First-principles data

Formula & System & Method & Remark & Result \\
\hline
reaction HI* + O* → OH* + I* on TaSi2(10-12) & - & non-spin-polarized r²SCAN+rVV10//rev-vdW-DF2 & the same calculation in rev-vdW-DF2 missed its lab check; these minima needn't be the lowest & forward activation energy from the local minimum immediately preceding the transition state 0.078 eV; E$_a$,rev from the local minimum directly following the TS 0.450 eV \\
bilayer of WSSe (S-W-Se from the bottom) on MoSSe (S-Mo-Se from the bottom) in AbA AbA stacking & stacking notation starts at the bottom, capitals mark anions, common in-plane lattice imposed on the layers & LDA & not checked against measurements & total energy relative to the AbA BcB configuration 72.15 meV per unit cell; vertical distance between the nearest atomic planes of adjacent layers 3.733 Å; electrostatic potential step Δφ across the slab (vacuum above minus below) 1373.4 mV \\
P42/nmc-phase ZrO$_2$ with 6.25% Al and 3.12% Ce cation substitution, compensated by vacancies on 1.56% of the O sites & zero stress, one Zr$_{29}$Al$_2$CeO$_{63}$ special quasirandom structure (SQS) & LDA & the same calculation in r2SCAN+rVV10 missed its lab check & average clamped static dielectric constant 33.1; smallest principal component of the clamped static dielectric tensor 28.1; ε$_2$^S (static, ε$_1$^S ≤ ε$_2$^S ≤ ε$_3$^S, principal values) 34.5; maximum principal static dielectric constant, strain-clamped 36.6 \\
the gas-phase ion-pair formation e⁻ + SiCl3 → SiCl2⁺ + Cl⁻ + e⁻ & - & CCSD(T)//ωB97X-D3(BJ) & not checked against measurements & thermochemical threshold at 0 K 8.87 eV \\
amorphous In-Ga-O with In:Ga = 1:2 & Ga atom (neighbours O at 1.81, 1.83 and 1.84 Å; nearest metal In at 2.81 Å; 2.96 Å from the defect) at an O vacancy holding one H (charge 0; as H on metal; the missing O was bonded to 3 In and 1 Ga; nearest metals Ga at 1.8 Å, In at 2.2 Å, In at 2.4 Å, In at 2.8 Å and Ga at 3.0 Å) & LAK on r²SCAN geometries & a learned potential made the glass; this form is never the stable one in HSE06 & integrated s spin density within the atom's PAW sphere 0.052 electrons; n$_p$↑ − n$_p$↓ within the atomic PAW sphere 0.081 electrons; atomic d spin population ρ$_d$ within the PAW radius 0.019 electrons \\
reduced-density amorphous InGaZnO$_4$ (ρ = 4.75 g cm⁻³) & Zn atom (bonded to 4 O; 3.24 Å from the defect) at an O vacancy holding two H (charge 0; as two H on metals; the missing O was bonded to 2 In, 1 Ga and 1 Zn; nearest metals In at 2.0 Å, Ga at 2.3 Å, In at 2.5 Å, Zn at 2.5 Å and Zn at 3.4 Å) & r²SCAN & not checked against measurements; a learned potential made the glass; with the core hole its sign may differ & Zn 1s binding energy shift in the initial-state approximation, relative to the Zn mean in the pristine film 0.40 eV; defect-induced initial-state shift in the Zn 1s binding energy of the same atom 0.03 eV \\
N dangling bond (backed by two Si and one Al) near the interface of Si$_3$N$_4$ on the polar faces of Al$_{0.25}$Ga$_{0.75}$N & 1.2 Å into the amorphous Si3N4 from interface 1, the metal face, (0001), of Al0.25Ga0.75N against Si3N4, total charge 0, reaction: N-H + H′2 → N-H′ + HH′ & HISS & one path at one site in one model; an end point may not be fully relaxed; more than one step, with one saddle converged; not checked against measurements & barrier for the forward reaction 1.32 eV \\
an isolated pair of neutral V and Ru atoms & lowest electronic state found, head-on collision, by centre-of-mass energy & scalar-relativistic LDA & not checked against measurements & r$_{min}$ at 1000 eV 0.590 Å; r$_{min}$ at 3000 eV 0.4081 Å \\